## GeF₃ in No. 225
DD-RSH-CAM results
calculated minimum direct energy gap: 8.391 eV

## InAsO3 in R3m
r2SCAN results
calculated minimum direct energy gap: 3.851 eV

## AlSnTe3 in P-31m, +2% biaxial strain in the (0001) plane
LDA results
calculated minimum direct energy gap: 0.553 eV

## CsAgMgTe₂ in No. 119, fixed CsAgCdTe₂ cell
HSE06 results
calculated minimum direct energy gap: 2.458 eV

## Cd₂SrS₃ in No. 71
DD-PBE0 results
calculated minimum direct energy gap: 2.268 eV

## Ba₄Sn₂SeS₇ in No. 1
LDA results
remark: doubtful: the cells may differ in a second way, such as a distortion that only some of them made, so their differences needn't come from the stated change
calculated minimum direct energy gap: 1.924 eV

## ScAlN₂ in No. 12, ε = +2% along [100], all other strain components zero
B3PW91 results
calculated minimum direct energy gap: 3.124 eV

## gallium niobate in No. 12, +4.5% biaxial (010) strain at constant perpendicular cell length
DD-r2SCANH+SOC results
calculated minimum direct energy gap: 6.428 eV

## InSbO₃ in No. 160
HSE06 results
calculated minimum direct energy gap: 4.936 eV

## CsBe₄P₃ in No. 123
PBEsol+D3 results
calculated minimum direct energy gap: 1.013 eV

## wolframite-type InVO4 in P2/c, -3% biaxial strain in the (001) plane
r2SCAN+rVV10 results
calculated minimum direct energy gap: 1.942 eV

## vacancy-ordered double perovskite cesium hexabromotellurate
HSE06 results
calculated minimum direct energy gap: 3.022 eV